Computed values

Task: estimate the PBEsol result for Zr at the Σ3 (111)[1-10] symmetric tilt grain boundary in fcc Al (one solute atom per 0.83 nm²) (remark: only its sign in r2SCAN was checked against measurements; may depend on the cell's size).
Answer: ΔW_sep per solute atom (Rice-Wang), as-cleaved solute site, negative for embrittlement 0.40 eV

Q: What does PBEsol on r²SCAN+rVV10 geometries give for a capacitor at V = 0 (film: wurtzite Al0.86B0.14N (0001), both electrodes: TiN (111) with N termination) (thickness: 8 cation planes, alloy ordering: zigzag chains of the minority cation, electrodes: B1 TiN strained to the film, domain state: single) (remark: the same calculation in r2SCAN+rVV10 missed its lab check; an electrode reconstructed; an interface reacted; includes any change in the interface's bonding)?
A: The change in electron Schottky barrier height on polarization reversal (P away from minus toward the electrode) is 0.04 eV.

Task: estimate the LAK ΔSCF on r²SCAN geometries result for an O atom (neighbours Ga at 1.85 Å (which has 5 O), Ga at 2.00 Å (6 O), In at 2.13 Å (6 O); 2.84 Å from the defect) at interstitial H (charge -1; as H on metal; nearest metals Ga at 1.5 Å, Ga at 2.6 Å, Ga at 2.6 Å, In at 2.9 Å and Zn at 3.2 Å) in amorphous In-Ga-Zn oxide (In:Ga:Zn = 1:4:1) (remark: not checked against measurements; a learned potential made the glass; usually not the lowest form at this charge; includes a lasting rearrangement of the glass; without the cell's charged background, about 0.2 eV higher per unit of positive charge).
Answer: ΔE_B(O 1s) with respect to the pristine-film O average -0.42 eV

Task: estimate the r²SCAN+rVV10//rev-vdW-DF2 result for solid Re(C6H5O)(CO)3 (C6H5O has SMILES [O-]C=C1C=CC=C1) (molecular crystal, space group P21/c, 4 formula units per primitive cell) (remark: the same calculation in rev-vdW-DF2 missed its lab check on differences between like compounds; melting and decomposition are ignored).
Answer: log10 of the 25 °C saturation vapor pressure in Pa -3.1, log10 of the 50 °C saturation vapor pressure in Pa -1.6, log10 of the 100 °C saturation vapor pressure in Pa 0.8, log10 of the 150 °C saturation vapor pressure in Pa 2.6 and temperature at which the vapour pressure of the solid reaches 1 Torr 408 K

Q: What does optB86b-vdW on r²SCAN geometries give for Rh diffusion by exchange with a vacancy in tungsten carbide W2C in No. 162 (W-site substitutional–vacancy pair, vacancy also on the W site) (remark: the same calculation in r2SCAN missed its lab check)?
A: The E_a for diffusion at constant c_v is 2.57 eV.

Q: What does PBEsol give for Au_i in O4 Si1 Zr1 in No. 141 (most stable configuration on the diffusion path) (remark: not checked against measurements)?
A: The lowest eigenvalue of the elastic dipole tensor in charge state +1, with the Fermi level at the VBM (positive for lattice expansion) is 12.1 eV, the intermediate principal value of the elastic dipole tensor (positive = expansive) for charge state +1, Fermi level at the VBM is 18.6 eV and the largest elastic dipole eigenvalue at charge +1, Fermi energy at the valence-band maximum (positive if the lattice expands) is 22.1 eV.

Task: estimate the r²SCAN-D4/SMD//B3LYP-D4 result for the cleavage of the Si–N bond of the silicon nitride cluster model SiF3-NHSiH3 by HF in aqueous solution (with 6 extra explicit water molecules and 1 M etchant, via an associative route) (remark: this method missed its lab check).
Answer: G_rel of the 3rd intermediate (adduct, T = 25 °C, zero at isolated reactants) -55.7 kJ/mol, free energy of the fourth transition state (Si–N bond breaking with hydrogen transfer) with respect to the isolated reactants at 25 °C -23.0 kJ/mol and G_rel of the product complex (25 °C, reference: infinitely separated reactants) -58.0 kJ/mol

Q: What does PBEsol on HSE06 geometries give for Sn_Hf–Sn_Hf in monoclinic HfO2 in No. 14 (charge +1, spin 1/2, about C1 symmetry, nucleus: Hf with 7 O at 2.04 to 2.24 Å, 2.24 Å from the atom with the most spin)?
A: The integrated spin magnetization in the atom's Voronoi volume is -0.008 electrons.